Simulation summary

formula	space group	case	theory	remark	change in relaxed work of separation per Ta atom (bulk-to-surface segregation energy, negative if embrittling) [eV]	relative change in relaxed work of separation with respect to the pure crystal [%]	relaxed work of separation W_sep (both surfaces combined) [J m-2]
cobalt disilicide	Fm-3m, no. 225	cleavage fracture on a (111) plane decorated with Ta_Co substitutional defects, fluorite-type structure, 2.05 Ta per nm² (1 per 4 primitive surface cells), charge-neutral cell, cleaved between atomic planes 1.53 Å apart, Si-terminated on both sides	r2SCAN+rVV10 on r2SCAN geometries	not checked against measurements	-1.17	-10.0	3.46